Computed values

We ran HSE06 on missing O atom near the interface of a Si4O5N2 film on Si(001) (4.7 Å into the amorphous Si4O5N2 from interface 1) (remark: one site in one model; one charge is only metastable; the defect moves or rebonds away from this site; its rebonding leaves an atom further out short of a bond; this method missed its lab check) and found that its (+2/+1) charge transition level above the Si VBM is -0.35 eV.

When a Si dangling bond backed by two Si and one O, with the dangling-bond Si swapped for As, near the HfO2 interface on Si(001) (0.5 Å into the Si from interface 1, the upper (001) face of Si against HfO2) is calculated with r2SCAN (remark: one site in one model; the same calculation in HSE06 missed its lab check), the (0/-2) charge transition level above the Si VBM is 0.61 eV.

We ran r2SCAN on the H interstitial near the interfaces of a Hf0.5Zr0.5O2/SiO2/Si(001) gate stack (3.1 Å into the amorphous Hf0.5Zr0.5O2 from interface 2, the first interface of SiO2 with Hf0.5Zr0.5O2, bonded to 1 O at charge +1, bonded to 2 Hf + 1 Zr at charge -1) (remark: one site in one model; a metastable level in HSE06; the H stays a proton, with its electrons on the stack's own atoms; the same calculation in HSE06 missed its lab check) and found that its (0/-1) charge transition level above the Si VBM is 0.28 eV.

When an O vacancy near the interface of HfO2/SiO2 on Si(110) (0.2 Å into the amorphous SiO2 from interface 1, the upper (110) face of Si against SiO2, at a site bonded to 2 Si) is calculated with HSE06 (remark: one site in one model; a metastable level; not converged with the cell's size; this method missed its lab check), the (+2/+1) charge transition level above the Si VBM is 0.20 eV, the E_CBM(Si) − ε(+2/+1) is 0.93 eV, the (+2/+1) charge transition level above the a-SiO2 VBM is 3.74 eV, the E_C − E_t (+2/+1, a-SiO2) is 3.73 eV, the (+2/+1) charge transition level above the a-HfO2 VBM is 3.05 eV and the E_C − E_t (+2/+1, a-HfO2) is 2.50 eV.

We ran TASK on near-interface S_Si–H complex in SiO2/Si(001) model 3 (3.7 Å into the Si from interface 1) (remark: one site in one model; one charge is only metastable; the same calculation in HSE06 missed its lab check) and found that its (0/-1) charge transition level above the Si VBM is 1.19 eV.

When a Si vacancy near the Si2N2O/Si(001) interface (9.0 Å into the Si from interface 2, at a site bonded to 4 Si) is calculated with r2SCAN (remark: one site in one model; one charge is only metastable; a nearby site is lower; a lower state of another sort isn't counted; a broken-symmetry spin state; the same calculation in HSE06 missed its lab check), the (+1/0) charge transition level above the Si VBM is -0.02 eV.